DFT results

4H-SiC in #186, Si-site Ir (Ir(Si)), 4H polytype, charge 0, spin 1/2, on the hexagonal site of Si, about Cs symmetry, nucleus: Ir with 4 C at 1.99 to 2.05 Å, part of the defect and with the most spin
functional: DD-PBE0 on HSE06 geometries
remark: transition-metal guests' couplings missed their lab check; much of the isotropic part may be the PAW potential's error; the PAW potential made test molecules' isotropic parts too large; the orbital term is left out, and may be large; the isotropic part lacks core polarization
isotropic ¹⁹³Ir hyperfine coupling a: -30.0 MHz

monoclinic HfO₂ in #14, Ir interstitial (Irᵢ), charge +2, spin 1/2, about Ci symmetry, nucleus: Ir with 4 O at 2.01 to 2.03 Å and 2 Hf at 2.58 Å, part of the defect and with the most spin
functional: PBEsol on HSE06 geometries
remark: transition-metal guests' couplings missed their lab check; much of the isotropic part may be the PAW potential's error; the PAW potential made test molecules' isotropic parts too large; the orbital term is left out, and may be large; the isotropic part lacks core polarization
isotropic ¹⁹³Ir hyperfine coupling a: 297 MHz